First-principles data

## Si(100) (bare, buckled dimers, p(2×2)) vs. HfO2 (amorphous, 6.7 OH nm⁻²), initial uptake of SiH4 with no inhibitor, precursor gas at 10 Pa
transition-state theory on optB88-vdW//r2SCAN+rVV10 (no better than guessing on published processes) results
remark: r2SCAN+rVV10 missed its lab check on sticking probabilities; first steps on ideal surfaces, not a film's selectivity; one patch of a glass that a learned potential made; the limits are for a further step that takes 1 s or no time; this approach missed its lab check on selectivity
lower-bound log10 uptake selectivity (rate on bare Si over rate on HfO2) at 600 °C: 1.8
upper limit at 600 °C of log10(uptake rate on bare Si / uptake rate on HfO2): 2.9